| Crystal | Symmetry | Method | Bulk modulus [GPa] |
|---|---|---|---|
| HgAgSe | C2/m, No. 12 | r²SCAN+rVV10 | 33 |
| W$_{3}$Sc$_{2}$Ge$_{4}$ | Pnma, No. 62 | r2SCAN | 171 |